Crystal	Space group	System	measured	Theory	Remark	Result
SO₂	#41	external pressure of 1 GPa	-	r²SCAN+D3(BJ)	-	CBM effective mass 2.10 mₑ
AlNbO₄	#63	-	-	DFT-PBEsol	doubtful: two programs disagree under PBEsol	heat of formation -2.75 eV/atom
GeSe2	P41212	-	GeSe2 (P21/c): band gap 2.5 eV (crystalline)	DFT-HSE06	-	calculated smallest direct gap 2.500 eV; hole eff. mass (directional harmonic avg.) 0.761 mₑ
cubic PbTiO₃	-	-	-	r²SCAN+rVV10	-	calculated band gap 1.94 eV
CrOCl	-	free-standing 2D crystal, +0.5% in-plane uniaxial strain perpendicular to the shortest lattice vector	-	DFT-PBEsol	-	conduction band minimum below the vacuum level 4.93 eV
Ba₄SiBr₄	#12	-	-	PET-MAD-S 1.6 (machine-learned potential)	-	Hill-averaged shear modulus GH 7.23 GPa; Young's modulus E in the Hill approximation 18.70 GPa; Poisson's ratio (Hill) 0.294; longitudinal sound velocity vl (polycrystalline) 2.561 km/s; polycrystalline shear wave velocity 1.384 km/s; Debye temperature from elastic constants 130.4 K
In₂Ga₃P₅	#44	-0.8% (100) biaxial strain	-	MACE-MPA-0 (machine-learned potential)	-	strain energy Es 1.364 meV atom⁻¹; average in-plane stress (tensile positive) -1.180 GPa
cubic perovskite RbMgF₃	#221	-	-	DFT-HSE06	-	calculated band gap 9.64 eV
W₃NbS₇Se	-	free-standing 2D crystal	-	WC	doubtful	workfunction 5.65 eV
K₂ZrTiO₆	#8	uniaxially strained by +1.6% along [100]	-	GW (G0W0@r²SCAN)	-	calculated band gap 4.35 eV
Sc₂O	#164	-	-	BLYP	-	heat of formation -2.06 eV/atom
YPd₅Al₄	#123	uniaxially strained by +0.75% along [100]	-	DFT-r2SCAN	-	cell volume per atom 15.5 Å³/atom
ZrAu₂Al	#194	-	-	EAM (force field)	-	C44 15.88 GPa; Poisson's ratio (Hill) 0.432; longitudinal sound velocity vl (polycrystalline) 3.297 km/s; polycrystalline shear wave velocity 1.144 km/s; Debye temperature from elastic constants 142.1 K
Au₈Mg₃	#12	-	-	r²SCAN+SOC	-	average DOS within approximately ±0.4 eV of the Fermi level 0.262 states/eV per atom
Pd₄Au₅	#12	-	-	PET-MAD-S 1.6 (machine-learned potential)	-	K0 134 GPa
Al3B2As5	I-4m2	-	-	TASK	-	hole eff. mass (directional harmonic avg.) 0.299 mₑ